{"formula": "Dy2OS2", "sg": "Pnma", "case": "temperature: 300, grain: 5", "xc": "DFT-r2SCAN", "phonon thermal conductivity κ_ph in the direction where it is highest, from the Boltzmann equation with r2SCAN at room temperature [W/m-K]": 7.00, "mean κ_lat at room temperature with no phonon–isotope scattering (r2SCAN phonon BTE) [W/m-K]": 4.39, "fractional four-phonon contribution to the inverse lifetime of heat-carrying phonons at room temperature from Boltzmann transport theory at the r2SCAN level [%]": 5, "phonon mean free path at which the normalized cumulative κ_L reaches 0.5 (BTE with r2SCAN, T = 300 K) [nm]": 44.4}
{"formula": "B2Ba2MgO6", "sg": "R-3m", "case": "temperature: 300", "xc": "DFT-r2SCAN", "phonon thermal conductivity κ_ph in the direction where it is highest, from the Boltzmann equation with r2SCAN at room temperature [W/m-K]": 3.73, "mean κ_lat at room temperature with no phonon–isotope scattering (r2SCAN phonon BTE) [W/m-K]": 3.26, "fractional four-phonon contribution to the inverse lifetime of heat-carrying phonons at room temperature from Boltzmann transport theory at the r2SCAN level [%]": 19, "phonon mean free path at which the normalized cumulative κ_L reaches 0.5 (BTE with r2SCAN, T = 300 K) [nm]": 9.0}
{"formula": "Be3N4W", "sg": "P-43m", "case": "temperature: 300", "xc": "DFT-r2SCAN", "phonon thermal conductivity κ_ph in the direction where it is highest, from the Boltzmann equation with r2SCAN at room temperature [W/m-K]": 54.88, "mean κ_lat at room temperature with no phonon–isotope scattering (r2SCAN phonon BTE) [W/m-K]": 56.26, "fractional four-phonon contribution to the inverse lifetime of heat-carrying phonons at room temperature from Boltzmann transport theory at the r2SCAN level [%]": 3, "phonon mean free path at which the normalized cumulative κ_L reaches 0.5 (BTE with r2SCAN, T = 300 K) [nm]": 152.0}
{"formula": "OsSb2", "sg": "Pnnm", "case": "temperature: 300", "xc": "DFT-r2SCAN", "phonon thermal conductivity κ_ph in the direction where it is highest, from the Boltzmann equation with r2SCAN at room temperature [W/m-K]": 26.90, "lowest directional κ_L at room temperature (r2SCAN) [W/m-K]": 24.57, "r2SCAN anisotropy ratio (max/min) of the lattice thermal conductivity κ_L at room temperature": 1.1, "mean κ_lat at room temperature with no phonon–isotope scattering (r2SCAN phonon BTE) [W/m-K]": 26.40, "mode-averaged phonon linewidth normalized by frequency at room temperature with the r2SCAN meta-GGA [%]": 0.3, "Wigner coherence term as a fraction of the total lattice thermal conductivity at room temperature (r2SCAN, Boltzmann transport) [%]": 0.0}